First-principles data

interstitially incorporated Rh in amorphous CaMgSi2O6, charge state 0, ground-state site in each structural model, averaged over models / r²SCAN (remark: a learned potential made the glass) / net atomic charge of Rh from Bader analysis: -0.04 e / M_tot: 1 Bohr magnetons
Ta (space group P42/mnm), Rh on Ta's site, the lowest of the inequivalent sites / r²SCAN / q_Bader(Rh): -1.72 e / local magnetic moment on Rh: 0 Bohr magnetons / relaxation volume ΔV_rel: -6.0 Å^3 / minimum Rh-Ta distance: 2.63 Å
H-free amorphous silicon oxycarbide (9% C) with one extra Rh atom, charge state 0, ground-state site in each structural model, averaged over models / r²SCAN (remark: the glass is a bond-switching model) / net atomic charge of Rh from Bader analysis: -0.31 e / M_tot: 1 Bohr magnetons
HfC (space group Fm-3m), Rh migration by the vacancy mechanism, on C's site, paired with a vacancy of C / r²SCAN / q_Bader(Rh) at the transition state: -1.16 e / m_Rh at the TS: 0 Bohr magnetons / saddle-point relaxation volume: 20.5 Å^3 / closest Rh-C contact in the saddle-point configuration: 2.07 Å / closest Rh-Hf contact in the saddle-point configuration: 2.47 Å
Nb (space group Im-3m, No. 229), Rh at an interstitial site (Rh_i) / r²SCAN / q_Bader(Rh): -1.51 e / local magnetic moment on Rh: 0 Bohr magnetons / relaxation volume ΔV_rel: 23.1 Å^3 / minimum Rh-Nb distance: 2.32 Å